First-principles data

At the LDA level, ScAuGe [F-43m] (uniaxial strain ε = -0.8% along [111]) shows a calculated minimum direct energy gap of 1.025 eV.

At the r²SCAN+D3(BJ)-ATM level, FrRbK2OCl2 [I4mm] shows a CBM effective mass of 0.41 m_e.